- Ga/Ta co-substituted anatase TiO2 with 3 Ga and 3 Ta on the Ti sublattice per 8 f.u., SQS, no configurational averaging, zero stress, space group: P1, axes: ideal anatase cell, a ≤ b: DFT-LDA (remark: not checked against measurements; includes local shifts around the defects) mean polar displacement of Ti along a 0.046 Å, mean polar displacement of Ti along b 0.054 Å, mean polar displacement of Ti along c 0.049 Å, ionic polarization from formal charges 7.5 μC/cm²